- [WO$_3$(C$_6$H$_5$O$_3$)(OH)]2- in aqueous media, distorted octahedral, singlet, ligand bound by 1 carbonyl O and 1 phenolic O; ligand, in any protonation state: maltolate: B3LYP-D4/C-PCM with no outer waters W–O(phenolic) bond length 2.193 Å, bond length from W to the ligand's carbonyl O 2.355 Å, shortest W=O bond length 1.778 Å, longest W–O$_{oxo}$ bond length 1.799 Å, W–OH distance 2.087 Å